DFT results

[MS-B86bl] Hf2Ru6C [Fm-3m]: formation enthalpy = -0.36 eV/atom
[HISS] gadolinium copper oxide Gd3CuO6 [P-1, #2], (1 1 0) slab, 5.9 Å film: highest spin moment of any atom = 6.911 Bohr magnetons
[HSE03] Ba-In-Al compound Ba5InAl5 [P-6m2, #187], Ga-on-Al substitution (4-fold site), 1 in 15 (remark: doubtful: the cells may differ in a second way, such as a distortion that only some of them made, so their differences needn't come from the stated change): DOS within ~0.4 eV of E_F = 0.546 states/eV per atom
[GGA-PBEsol] barium calcium bromide BaCa2Br6 [P-31m, #162], (11-20) slab, 14.7 Å film: ionization potential = 6.98 eV